Simulation summary

At the r2SCAN+rVV10 level, NiAl3 (space group C2/m) (+2% uniaxial strain along [100], other dimensions held) shows a density of states within about 0.2 eV of the Fermi level of 0.455 states/eV per atom and a mean Fermi velocity of 6.859 10⁵ m/s.
According to DFT (PBEsol), RhTi2 (space group I4/mmm) (-3.6% (001) biaxial strain) (remark: doubtful: the average over energy may be far from the value at the Fermi level itself, and can even change the other way) has a density of states within about 0.2 eV of the Fermi level of 0.440 states/eV per atom.
At the DFT (r2SCAN) level, Ga3Pt3Zr2Hf (space group Amm2) shows a density of states within about 0.2 eV of the Fermi level of 0.222 states/eV per atom.
According to DFT-LDA, In2Cu4TiZr (space group P4/mmm) has a density of states within about 0.2 eV of the Fermi level of 0.426 states/eV per atom.
According to DFT-LDA, CuAgZr (space group P-6m2) has a density of states within about 0.2 eV of the Fermi level of 0.629 states/eV per atom and a mean Fermi velocity of 4.835 10⁵ m/s.
According to LAK, AgRuLu2C (space group P4/mmm) has a density of states within about 0.2 eV of the Fermi level of 0.454 states/eV per atom.
According to DFT-LDA, CaAg4As2 (space group R-3m) (using the Ag4CaSb2 cell parameters) has a density of states within about 0.2 eV of the Fermi level of 0.117 states/eV per atom.
According to hybrid DFT (HSE06), AuPdAgZr (space group Pmmm) has a density of states within about 0.2 eV of the Fermi level of 0.525 states/eV per atom, a mean Fermi velocity of 5.480 10⁵ m/s, a shear modulus (Hill average) of 27.97 GPa, a Young's modulus (Hill average) of 78.31 GPa, a Poisson's ratio (Hill average) of 0.400 and a longitudinal speed of sound in a polycrystal of 3.811 km/s.
At the OFR2 level, Ba2Au (space group R-3m) shows a density of states within about 0.2 eV of the Fermi level of 0.937 states/eV per atom and a mean Fermi velocity of 3.748 10⁵ m/s.
According to HSE06+D3(BJ), PtTe (space group R-3m) has a density of states within about 0.2 eV of the Fermi level of 0.369 states/eV per atom and a mean Fermi velocity of 10.14 10⁵ m/s.
At the DFT (r2SCAN) level, CuGe2P3 (space group Imm2) (using the CuSi2P3 cell parameters) shows a density of states within about 0.2 eV of the Fermi level of 0.045 states/eV per atom.
According to DFT (PBEsol), SnCu2Ca (space group P4/mmm) (using the CaPd2Sn cell parameters) has a density of states within about 0.2 eV of the Fermi level of 0.460 states/eV per atom, a mean Fermi velocity of 7.201 10⁵ m/s, a Drude plasma energy (mean over directions) of 7.335 eV, a Drude plasma energy (in the basal plane) of 6.340 eV, a Drude plasma energy (along c) of 9.001 eV and a resistivity times mean free path, ρλ (mean over directions) of 8.726 10⁻¹⁶ Ω m².
At the r2SCAN+SOC level, V2CGe MAX phase ([1-100]–[11-20] shear strain: +3.38%) shows a density of states within about 0.2 eV of the Fermi level of 0.596 states/eV per atom, an energy relative to the unstrained cell of 3.783 meV/atom and a shear stress of 3.051 GPa.
At the hybrid DFT (HSE06) level, ordered Cd0.4Zn0.6 (space group P-3m1) shows a density of states within about 0.2 eV of the Fermi level of 0.197 states/eV per atom.
According to OFR2, Ir7Nb (space group Fm-3m) (using the ZrIr7 cell parameters) has a density of states within about 0.2 eV of the Fermi level of 0.826 states/eV per atom.
At the DFT-LDA level, SnZn2In3 (space group P4/mmm) (using the Mg3Zn2Sn cell parameters) shows a density of states within about 0.2 eV of the Fermi level of 0.402 states/eV per atom.
According to HSE03, zirconium carbosulfide MAX phase (space group P63/mmc) has a density of states within about 0.2 eV of the Fermi level of 0.193 states/eV per atom.
According to rVV10, Hf3Te2 (space group I4/mmm) (under uniaxial strain of +3% in the [100] direction) has a density of states within about 0.2 eV of the Fermi level of 0.546 states/eV per atom, an energy relative to the unstrained cell of 6.103 meV/atom and a uniaxial stress, positive in tension of 2.680 GPa.
At the hybrid DFT (HSE06) level, Sc2S (space group P-3m1) shows a density of states within about 0.2 eV of the Fermi level of 0.817 states/eV per atom and a mean Fermi velocity of 2.821 10⁵ m/s.
According to vdW-DF2, TaTiC (space group P21/m) has a density of states within about 0.2 eV of the Fermi level of 0.840 states/eV per atom.
According to r2SCAN+rVV10, NaNS3 (space group R-3c) has a density of states within about 0.2 eV of the Fermi level of 0.101 states/eV per atom.
According to r2SCAN+D3(BJ)+SOC, TaPd5 (space group Cmmm) (+2.4% biaxial strain in the (010) plane) has a density of states within about 0.2 eV of the Fermi level of 0.496 states/eV per atom, an energy relative to the unstrained cell of 12.78 meV/atom and a mean in-plane stress, positive in tension of 5.447 GPa.
According to DFT (r2SCAN), NiRuMo2 (space group Cmmm) has a density of states within about 0.2 eV of the Fermi level of 0.723 states/eV per atom, a mean Fermi velocity of 4.495 10⁵ m/s, a Drude plasma energy (mean over directions) of 6.324 eV and a resistivity times mean free path, ρλ (mean over directions) of 7.507 10⁻¹⁶ Ω m².
According to OFR2, ZnPdRhCd (space group F-43m) has a density of states within about 0.2 eV of the Fermi level of 0.237 states/eV per atom and a mean Fermi velocity of 7.574 10⁵ m/s.